We ran ωB97M-V/SMD//B3LYP-D4 with no outer waters on the aqueous equilibrium [Pd(C3H2O4)(H2O)2] + C3H2O4²⁻ ⇌ [Pd(C3H2O4)2]²⁻ + 2 H2O (ligand, in any protonation state: malonate) (remark: this method missed its lab check; the method's mean absolute error on like measurements is 9.3 log units) and found that its log K for binding at 25 °C is 15.7 and its standard Gibbs free energy change for the reaction at 25 °C is -89.4 kJ/mol.

We ran rev-vdW-DF2 + harmonic transition-state theory on inward diffusive transport of nitrogen at the stepped (211)-oriented Rh surface (weakest-bound atom of a 9.9 atoms/nm² N adlayer (7 per supercell), from its preferred adsorption site to its preferred subsurface site in the top 2.15 Å, others still adsorbed) (remark: not checked against measurements; metastable, as a structure with two adatoms bonded lies lower; a whole plane shifted sideways, so it may depend on the slab's size) and found that its lg(k/s⁻¹) at 200 °C is 4.4, its lg(k/s⁻¹) at 300 °C is 5.9 and its lg(k/s⁻¹) at 400 °C is 7.0.

We ran DD-PBE0 on HSE06 geometries on the (Al_Si–Al_Si) defect complex in ZrSiO₄ (zirconium orthosilicate) (No. 141) (charge -1, spin 1/2, about Cs symmetry, nucleus: Zr with 8 O at 2.08 to 2.32 Å, 2.22 Å from the atom with the most spin) (remark: this charge is never the stable one; the isotropic part lacks core polarization) and found that its ⁹¹Zr dipolar hyperfine term T (A∥ = a_iso + 2T) is 0.56 MHz.

We ran r2SCAN on the Mg-decorated (112̄1)[11̄00] symmetric tilt grain boundary in hcp Ru (Ru-site substitution, solute areal density 4.77 nm⁻²) (remark: the solute changed the boundary's structure) and found that its closest Mg-Ru approach is 2.50 angstrom, its QTAIM (Bader) atomic charge of the Mg solute is 1.59 e and its normal expansion relative to the clean grain boundary is 0.01 angstrom.

We ran PBEsol ΔSCF on r2SCAN+rVV10 geometries on a C atom (in a molecule with no bond to the surface; bonded to 2 H and 2 C; one of 2 alike) of intact adsorbed butanal on SiO₂(101) (α-cristobalite, OSiMe3: 2.4 nm⁻², OH: 2.4 nm⁻²) (adsorbed at a surface density of 0.61 × 10¹⁴ per cm²) (remark: its lab check passed, but had no case like this; one of several forms of this termination; at best metastable, as a reacted form is lower) and found that its E_B(C 1s) (adsorbate-free surface E_vac = 0, calibrated to one experimental line) is 290.12 eV.

When the chlorine-on-oxygen substitutional defect in amorphous indium-gallium-zinc oxide (In:Ga:Zn molar ratio of 5:1:3) (first shell of the O site before the defect is introduced: Ga at 1.88 Å, In at 2.16, 2.18 and 2.23 Å) is calculated with DD-PBE0 (remark: a learned potential made the glass; not checked against measurements; one site in one model), the Fermi level, counted upwards from the conduction band minimum, at which the ion takes two electrons and parts into a neutral O vacancy and a distant ion (charge +1) is 0.14 eV.

When an O atom (bonded to 3 In and 1 Zn at 1.99 to 2.22 Å) in In-Zn-O in the amorphous phase (In:Zn at. ratio 2:1) (defect-free, melt-quenched sample 3) is calculated with LAK on r2SCAN geometries (remark: such values missed their lab check; a learned potential made the glass), the NQCC C_Q for ¹⁷O is 2.03 MHz.

We ran r2SCAN on brittle cleavage parallel to the (100) crystallographic plane of RuO₂ (ruthenium oxide) (No. 136) (rutile structure, cleaved between atomic layers 0.50 Å apart, both surfaces O-terminated) (remark: alternating moments, which are left out, would lower it) and found that its cohesive stress at a rigid separation of 1.4 Å is 12.6 GPa, its cohesive stress at a rigid separation of 1.9 Å is 5.34 GPa, its cohesive stress at a rigid separation of 2.6 Å is 1.69 GPa and its cohesive stress at a rigid separation of 3.6 Å is 0.34 GPa.

We ran HISS on F on O's site in amorphous InGaZnO4 (cooled at 3 K/ps) (at an O site originally bonded to Ga at 1.82 Å, Zn at 1.91 Å, In at 2.07 Å) (remark: a learned potential made the glass; not checked against measurements; one site in one model) and found that its Fermi level, counted upwards from the conduction band minimum, at which the ion takes two electrons and parts into a neutral O vacancy and a distant ion (charge +1) is 0.33 eV.

We ran HSE06 on interstitial Ni in BiSbTe3 (P2/m) (an ordered alloy) (remark: an unsure finite-size correction; a lower state may be missing; a charge may not be stable; this method missed its lab check on levels) and found that its ZPL (e⁻ capture at q = +2) is 0.37 eV, its reorganisation energy λ for electron capture by a centre of charge +2 is 0.08 eV, its luminescence band maximum for radiative capture of an electron by the defect with charge +2 is 0.28 eV and its free-to-bound emission linewidth at 300 K (electron capture in charge state +2) is 0.15 eV.

We ran r2SCAN on an O atom (bonded to 2 Ga and 1 Zn; 3.18 Å from the defect) at interstitial H (charge -1; as a hydroxyl; nearest metals Zn at 2.6 Å, Ga at 2.6 Å, Zn at 2.7 Å, Zn at 2.8 Å and Ga at 2.9 Å) in amorphous Ga-Zn oxide (Ga:Zn = 1:1) (remark: such values missed their lab check; a learned potential made the glass; metals trap two of the electrons; the sign means little, as η is near 1) and found that its NQCC C_Q for ¹⁷O is 4.38 MHz and its EFG asymmetry parameter η is 0.93.

When an In atom (with a share of the trapped electrons; neighbours O at 2.15, 2.23, 2.24, 2.26 and 2.61 Å; nearest metal In at 3.12 Å; 4.34 Å from the defect) at interstitial H (charge -1; as a hydroxyl; nearest metals Ga at 2.5 Å, In at 2.6 Å, Zn at 2.6 Å, Zn at 3.0 Å and In at 3.1 Å) in amorphous In-Ga-Zn oxide (In:Ga:Zn = 3:2:1) is calculated with LAK on r2SCAN geometries (remark: such values missed their lab check, which had only other elements; a learned potential made the glass; it may ionize in a larger cell; metals trap two of the electrons, and in HSE06 such forms are almost never as stable as charge +1; includes a lasting rearrangement of the glass), the QCC C_Q for In-115 is 237 MHz and the EFG asymmetry parameter η is 0.70.

When lithium- and hafnium-codoped wurtzite AlN, with 8.33% and 16.7% of cation sites occupied, respectively (zero stress, single Al₃₆Hf₈Li₄N₄₈ SQS, lowest-energy unconstrained switching path found, 48 f.u. reversed) is calculated with r2SCAN+rVV10, the V_TS per cation is 22.50 Å^3, the axial ratio c/a at the transition state is 1.548 and the theoretical band-gap energy (at the transition state) is 1.6 eV.

When the band of the C-C stretch of CH bonded to two C and Ru (the lower in wavenumber of 2 such; one mode per cell) at the reacting site after the step RuCp2 → Ru(C5H5)* + C5H5* on clean Al(111) surface (A_cell = 1.1 nm²) is calculated with rev-vdW-DF2 (remark: not checked against measurements; the product may have lower forms), the infrared intensity per cell for polarization perpendicular to the surface is 2.9 km/mol.

We ran ωB97M-V/SMD//B3LYP-D4 on the aqueous cleavage of the Si-O bond of SiH2(GeH3)-OH (a cluster model of SiGe) by HF with H3O⁺ (3 further explicit waters, etchant at 1 mol/L, its parts already together, associative path) (remark: this method missed its lab check) and found that its gas-phase electronic contribution to ΔG‡ at 25 °C is -14.8 kJ/mol, its solvation part of ΔG_act (continuum model, T = 25 °C) is 4.5 kJ/mol, its zero-point energy contribution to the Gibbs free energy of activation at 25 °C is 5.1 kJ/mol, its thermal enthalpy contribution to ΔG‡ at 25 °C is 0.4 kJ/mol and its −TΔS‡ at 25 °C is 50.7 kJ/mol.

When N atoms dispersed at random in the lattice interstices of Al₃Ti (titanium trialuminide) (No. 139) (tetragonal D022, 6.2 defects for every 100 host lattice sites) is calculated with r2SCAN on PBEsol geometries, the estimated relative weight of Ti states in the Fermi-level PDOS is 86 %, the estimated relative weight of Al states in the Fermi-level PDOS is 11 % and the estimated relative weight of N states in the Fermi-level PDOS is 2 %.